{"compound": "orthorhombic intermetallic ZrTaGa", "space_group": "Imma, no. 74", "method": "GGA-PBEsol", "phonon-limited resistivity at 300 K [μΩ cm]": 49.0}
{"compound": "monoclinic HgCu2GeS2Te2", "space_group": "C2, no. 5", "method": "GGA-PBEsol", "volume [Å³/atom]": 23.4}
{"compound": "InTaO4", "space_group": "C2/m", "system": "+0.75% uniaxial strain along [010]", "method": "r2SCAN meta-GGA", "lowest optical phonon at the zone centre (negative if imaginary) [cm⁻¹]": 64.90, "mean electronic relative permittivity": 3.922, "long-wavelength refractive index (mean over directions)": 1.980}
{"compound": "MgLaAuGe2", "space_group": "I-4m2", "method": "GGA-PBEsol", "elastic constant C33 [GPa]": 113.9, "elastic constant C44 [GPa]": 20.37, "Drude plasma energy (mean over directions) [eV]": 4.098, "Drude plasma energy (in the basal plane) [eV]": 3.305, "resistivity times mean free path, ρλ (mean over directions) [10⁻¹⁶ Ω m²]": 14.69, "resistivity times mean free path, ρλ (in the basal plane) [10⁻¹⁶ Ω m²]": 23.64}